DFT results

r²SCAN predicts that the (010) vanadium antimonate surface (C2/c) (remark: perhaps lowered by a distortion) has a surface energy of 0.16 J/m².
the study of a defect in HSE06 (with r2SCAN+rVV10's lattice and size correction) predicts that interstitial H in Sc2O2Te (P21/m) has a formation energy of interstitial H⁺ at the valence-band top, from H2 gas, by HSE06 of 1.32 eV.
r²SCAN predicts that Cu7Se4 (R-3m) has a density of 6.33 g/cm³, an energy above competing phases of 27 meV/atom, a cohesive energy of 3.54 eV/atom and a states at Fermi level of 0.33 per eV per atom.
HISS predicts that NaAgSi2O3Se2 (P2) has a calculated band gap by HISS of 3.41 eV and a calculated excess of the least direct gap over the band gap by HISS of 0.00 eV.
r²SCAN predicts that the (0001) RbS2Th surface (R-3m) has a work function of 2.02 eV.
r²SCAN gives Tl2SrO4 (Pnma) (element: O, face: (1 1 0)) an energy of a vacancy of O in a face of 0.79 eV.
r²SCAN predicts that scheelite-type BaWO4 (I41/a) has a density of 6.33 g/cm³, an energy above competing phases of -91 meV/atom and a cohesive energy of 6.44 eV/atom. Measurements on BaWO4 (I41/a) find a density of 6.35 g/cm³ (tetragonal).
r²SCAN predicts that TcSi23O47F (P1) has an energy of formation of -2.92 eV per atom.
GGA-PBEsol gives Ba3Ga3Ge2NbO14 (P321) a shear modulus of 42 GPa and a Young's modulus of 110 GPa.
r2SCAN+U gives ordered LaW0.5Mo0.5O3 (P2_1/c) a volume of 13.5 Å³ per atom.
r²SCAN predicts that Pt4Y3 (R-3) has a volume of 20.5 Å³ per atom.
r²SCAN gives OSiTh (Cmcm) a volume of 18.1 Å³ per atom.
r²SCAN predicts that Ba6O18Pb2SnTi3 (Cm) has a calculated least direct gap of 1.16 eV.
r²SCAN predicts that zeta-niobia (element: O) has an energy of a vacancy of O in a face of 4.32 eV.
r²SCAN gives C7Nb8Zr3 (P-3m1) a density of 7.37 g/cm³, an energy above competing phases of 7 meV/atom, a cohesive energy of 7.49 eV/atom and a states at Fermi level of 0.24 per eV per atom.
r2SCAN+rVV10 predicts that S4TaV (Pmc2_1) (remark: the magnetic order is undecided) has a net moment of 0.00 μB per atom.
r²SCAN gives the (10-12) surface of NbRe2N2 (P63/mmc) a surface energy of 2.55 J/m².
r2SCAN+U gives Ni9O14 (P-1) a shear modulus of 89 GPa and a Young's modulus of 231 GPa.
r²SCAN gives BCo8Mn2Ru10 (R-3m) a volume of 12.5 Å³ per atom.
GGA-PBEsol gives Ta6PdBi (Cmcm) an energy of formation of -0.02 eV per atom.
GGA-PBEsol gives AuNNi3 (Pm-3m) (remark: the magnetic order is undecided) a net moment of 0.11 μB per atom.
r²SCAN predicts that Mg5N8Ta3 (R-3m) has an energy of formation of -1.30 eV per atom.
r2SCAN+rVV10 predicts that Ba4Bi4Nb (P4_2/nmc) has a density of 6.46 g/cm³, an energy above competing phases of 164 meV/atom and a cohesive energy of 3.69 eV/atom.
r2SCAN+rVV10 predicts that MgHgCd2Se4 (I-42m) has a bulk modulus of 53 GPa.